First-principles data

C8H8N4O2S in Cc was studied in r2SCAN+rVV10, where its C11 equals 41.4 GPa, its C12 equals 7.5 GPa, its C13 equals 4.4 GPa, its C22 equals 39.9 GPa, its C23 equals 7.0 GPa and its C33 equals 10.7 GPa.

Within DFT-r2SCAN, Ba2CaO6Sb in R-3 is found to have a distance between the nearest antimony and oxygen atoms of 1.98 angstrom, a distance between the nearest calcium and oxygen atoms of 2.27 angstrom and a distance between the nearest barium and oxygen atoms of 2.92 angstrom.

B2GaRu2 in I4/mmm was studied in DFT-r2SCAN, where its formation energy per atom equals -0.31 eV/atom.

Within DFT-r2SCAN, Gd3InO6 in Cmc21 is found to have a net magnetization of 0.00 μB/atom.

F6LiNaPd2 in R3 was studied in DFT-r2SCAN, where its valence band effective density of states Nv at room temperature equals 1.6e+21 cm⁻³, its energy separation to the next valence band of the same spin equals 0.00 eV and its magnitude of the VBM offset between spin channels equals 0.05 eV.

Al2Cu4Mg3 in C2/m was studied in DFT-r2SCAN, where its interband imaginary permittivity ε″ at 3 eV equals 12 and its interband imaginary permittivity ε″ at 5 eV equals 4.1.

CaLaY2 in P4mm was studied in DFT-r2SCAN, where its first-neighbor distance r(Y–Y) equals 3.53 angstrom, its distance between the nearest lanthanum and yttrium atoms equals 3.64 angstrom and its first-neighbor distance r(Ca–Ca) equals 3.75 angstrom.

Within DFT-r2SCAN, Rh4AgIn5 in P4/mmm (remark: metallic, and in good metals electrons carry most of the heat) is found to have a K/G of 3.43, a longitudinal acoustic velocity of 4.23 km/s, a transverse acoustic velocity of 1.94 km/s, a vm of 2.18 km/s, a θ_Debye of 252 K and a theoretical minimum κL of 0.68 W/(m K).

Within DFT-r2SCAN, Au4In in C2/m is found to have a B0 of 133 GPa.

AlGe in P-1 was studied in DFT-r2SCAN, where its shear modulus equals 44.0 GPa, its Young's modulus equals 107 GPa, its Poisson's ratio σ equals 0.22, its density equals 3.91 g/cm3, its bulk modulus of elasticity equals 59.3 GPa and its AU equals 0.84.

Au5La6Zn in Immm was studied in DFT-r2SCAN, where its interband imaginary permittivity ε″ at 0.5 eV equals 59, its interband imaginary permittivity ε″ at 0.75 eV equals 34, its interband imaginary permittivity ε″ at 1 eV equals 26, its interband imaginary permittivity ε″ at 1.25 eV equals 20, its interband imaginary permittivity ε″ at 1.5 eV equals 17 and its interband imaginary permittivity ε″ at 2 eV equals 18.

Au2BaSr in Amm2 was studied in DFT-r2SCAN, where its Bader volume averaged over Ba sites equals 29.0 Å^3, its Bader volume averaged over Sr sites equals 22.1 Å^3 and its Bader volume averaged over Au sites equals 37.7 Å^3.

Nb2SSe3 in P3m1 was studied in r2SCAN+rVV10, where its Vzz at the S nucleus equals -2.58 ×10²¹ V/m², its (Vxx − Vyy)/Vzz at the S site equals 0.00, its abs(CQ) for S equals 4.33 MHz and its frequency of the uppermost S NQR line equals 2.17 MHz.

Within DFT-r2SCAN, Mo2PdTi3 in P4/mmm is found to have an interband imaginary permittivity ε″ at 3 eV of 18 and an interband imaginary permittivity ε″ at 5 eV of 13.

Within r2SCAN+rVV10, Bi3PSe3 in P21/m is found to have a V/N of 29.1 Å3/atom.

Within DFT-r2SCAN, NTeTi3 in Cmcm is found to have an electronic density of states at the Fermi level N(EF) of 0.77 per eV per atom.